tetragonal Pb1 Se5 Sr4 (space group I4/mmm, No. 139), on the lattice of Sr4PbS5; DFT (r2SCAN); harmonic average of the effective mass of holes over crystal directions: 0.188 mₑ
monoclinic Fr4 Mg2 O1 Se3 (space group Cm, No. 8); mTASK (remark: doubtful); harmonic average of the effective mass of holes over crystal directions: 3.254 mₑ
orthorhombic Hf1 Pt4 Sb4 Ti2 (space group Aem2, No. 39); DFT (r2SCAN) (remark: doubtful); harmonic average of the effective mass of holes over crystal directions: 0.488 mₑ
cubic Al1 O6 Pb2 Ta1 (space group Fm-3m, No. 225); mBJ; harmonic average of the effective mass of holes over crystal directions: 0.539 mₑ; median ħω of optical transitions: 7.286 eV
orthorhombic Se2 Si1 (space group C222_1, No. 20); rev-vdW-DF2; harmonic average of the effective mass of holes over crystal directions: 1.712 mₑ
tetragonal Cl4 I2 K2 Te1 (space group I4/mmm, No. 139); DFT (LDA); harmonic average of the effective mass of holes over crystal directions: 0.735 mₑ
NaAgO2 (space group Cmcm); DFT (PBEsol); harmonic average of the effective mass of holes over crystal directions: 2.043 mₑ
tetragonal Br4 Ge1 (space group I-42m, No. 121), at 4.5 GPa; HSE06+D3 (remark: doubtful); harmonic average of the effective mass of holes over crystal directions: 0.752 mₑ
monoclinic Cu2 S4 Si1 Zn1 (space group Pc, No. 7), -0.5% uniaxial strain along [100]; DFT (PBEsol); harmonic average of the effective mass of holes over crystal directions: 0.665 mₑ; ΔE vs. the undeformed cell: 0.229 meV atom⁻¹; uniaxial stress σ (positive in tension): -0.750 GPa
monoclinic Cu2 O4 S1 (space group P2/c, No. 13); rev-vdW-DF2; harmonic average of the effective mass of holes over crystal directions: 1.769 mₑ
orthorhombic Br2 Cl2 Li2 Mg1 (space group Cmmm, No. 65); DFT (PBEsol) (remark: doubtful); harmonic average of the effective mass of holes over crystal directions: 0.842 mₑ
Na4ZnSb2 (space group R-3m); DFT (r2SCAN); harmonic average of the effective mass of holes over crystal directions: 0.619 mₑ
orthorhombic H1 S1 Sc1 Se1 (space group Cmc2_1, No. 36); r2SCAN+rVV10; harmonic average of the effective mass of holes over crystal directions: 0.512 mₑ
monoclinic Cl2 Ga1 (space group Cm, No. 8); r2SCAN+rVV10; harmonic average of the effective mass of holes over crystal directions: 0.835 mₑ
Sr2BiI (space group R-3m); TASK; harmonic average of the effective mass of holes over crystal directions: 0.622 mₑ
monoclinic Br2 Ca1 Cl4 K1 Sb1 (space group C2, No. 5); DFT (PBEsol) (remark: doubtful); harmonic average of the effective mass of holes over crystal directions: 2.601 mₑ